compound, system, theory, remark, result
abstraction reaction MoCl4 + H → MoCl3 + HCl in the gas phase, -, PW6B95-D3(BJ)//ωB97X-D3(BJ), the same calculation in ωB97M-V missed its lab check on transition metals' reaction enthalpies, enthalpy change of the reaction at 298 K -89.7 kJ mol⁻¹
gas-phase reaction SiH3Et → SiH4 + C2H4, -, ωB97M-V//PBE0-D3(BJ), not checked against measurements, reaction enthalpy ΔHr at T = 298 K 123.8 kJ mol⁻¹; G(products) − G(reactants) at 298 K and 1 bar 86 kJ mol⁻¹; G(products) − G(reactants) at 500 K and 1 bar 61 kJ mol⁻¹; G(products) − G(reactants) at 700 K and 1 bar 36 kJ mol⁻¹
gas-phase oxidative addition of SiH4 to [Rh(acac)(cod)] to give [RhH(SiH3)(acac)(cod)], "acac: acetylacetonate, cod: 1,5-cyclooctadiene", PBE0-D3(BJ)//ωB97X-D3(BJ), "the same calculation in ωB97M-V missed its lab check on transition metals' reaction enthalpies; a species has a lower, rearranged form", enthalpy change of the reaction at 298 K 12.9 kJ mol⁻¹
the gas-phase reaction PH2(tBu) → PH + isobutane, -, CCSD(T)//PBE0-D3(BJ), not checked against measurements, reaction enthalpy ΔHr at T = 298 K 189.4 kJ mol⁻¹